* (1 0 0) Cd4ZnSeTe4 surface (I-4m2, #119), 4.5 Å thick film: GGA-PBEsol EA 3.58 eV
* GaAlAsSb (R3m), neutral As-on-Sb antisite (next to 1 Al and 3 Ga), 32-atom cell, from the pure elements: GGA-PBEsol defect formation energy -0.43 eV